Calculated properties

ErIrP (I41md) / r²SCAN / atomic volume 18.2 Å^3/atom
ScGa3N4 (No. 8) / HSE06 / minimum direct CB1–CB2 splitting near the CBM (HSE06, up to 5 eV) 1.74 eV